TM run on LuGaCl6 (space group C2, no. 5) finished: optical absorption threshold at 10 per micron = 4.142 eV, spectral reflectance at 589 nm = 10.23 %, n at 589 nm = 1.941, k (589 nm) = 0.000, n at 193 nm = 2.462, k (193 nm) = 0.772
DFT-r2SCAN run on Zn3Se2Te (space group I-4m2) finished: optical absorption threshold at 10 per micron = 3.007 eV, spectral reflectance at 589 nm = 23.58 %, n at 589 nm = 2.874, k (589 nm) = 0.185, n at 193 nm = 1.806, k (193 nm) = 2.219
DFT-HSE06 run on BaPb2Te3 (space group P-3m1, no. 164), +0.5% biaxial strain in the (0001) plane finished: optical absorption threshold at 10 per micron = 2.384 eV, spectral reflectance at 589 nm = 37.74 %, n at 589 nm = 4.184, k (589 nm) = 0.089, n at 193 nm = 0.908, k (193 nm) = 1.368
r2SCAN+D3(BJ) run on downeyite (selenium dioxide), +4.5% shear strain between [110] and [001] finished: optical absorption threshold at 10 per micron = 4.405 eV, spectral reflectance at 589 nm = 13.28 %, n at 589 nm = 2.147, k (589 nm) = 0.000, n at 193 nm = 1.953, k (193 nm) = 1.248; vs expt.: unstrained SeO2 (P42/mbc): refractive index 1.76 (at 589 nm)
optB86b-vdW run on chalcopyrite magnesium silicon arsenide finished: optical absorption threshold at 10 per micron = 2.136 eV, spectral reflectance at 589 nm = 40.42 %, n at 589 nm = 4.458, k (589 nm) = 0.371, n at 193 nm = 1.259, k (193 nm) = 2.530
DFT (LDA) run on BiSc3O6 (space group R-3, no. 148) finished: optical absorption threshold at 10 per micron = 3.773 eV, spectral reflectance at 589 nm = 18.02 %, n at 589 nm = 2.475, k (589 nm) = 0.000, n at 193 nm = 2.113, k (193 nm) = 1.584
mTASK run on MgZnBiSbN4 (space group Pc, no. 7), +2% biaxial strain in the (001) plane finished: optical absorption threshold at 10 per micron = 2.468 eV, spectral reflectance at 589 nm = 24.90 %, n at 589 nm = 2.992, k (589 nm) = 0.001, n at 193 nm = 2.204, k (193 nm) = 1.243
DFT-HSE06 run on Ag2GaAsSe4 (space group I-4, no. 82) finished: optical absorption threshold at 10 per micron = 1.849 eV, spectral reflectance at 589 nm = 35.51 %, n at 589 nm = 3.260, k (589 nm) = 1.440, n at 193 nm = 2.013, k (193 nm) = 1.549
DFT-r2SCAN run on ZnCu2SiTe3S (space group Pc, no. 7) finished: optical absorption threshold at 10 per micron = 2.186 eV, spectral reflectance at 589 nm = 32.60 %, n at 589 nm = 3.622, k (589 nm) = 0.368, n at 193 nm = 1.800, k (193 nm) = 2.161
DFT-PBEsol run on CsNbN2 (space group Fd-3m) finished: optical absorption threshold at 10 per micron = 2.006 eV, spectral reflectance at 589 nm = 33.48 %, n at 589 nm = 3.598, n at 193 nm = 2.144, k (193 nm) = 1.018
LAK run on Mg2Ti2Ir2InAl (space group P-4m2, no. 115), -1% biaxial strain in the (001) plane finished: optical absorption threshold at 10 per micron = 1.579 eV, spectral reflectance at 589 nm = 56.62 %, n at 589 nm = 5.837, k (589 nm) = 2.659, n at 193 nm = 1.465, k (193 nm) = 2.473
DFT-HSE06 run on MgSiO3 post-perovskite (space group Cmcm), -3% biaxial strain in the (001) plane, other dimensions held finished: optical absorption threshold at 10 per micron = 9.449 eV, spectral reflectance at 589 nm = 6.683 %, n at 589 nm = 1.697, k (589 nm) = 0.000, n at 193 nm = 1.803, k (193 nm) = 0.000; vs expt.: unstrained MgSiO3 (enstatite): refractive index 1.65 (approximate average index)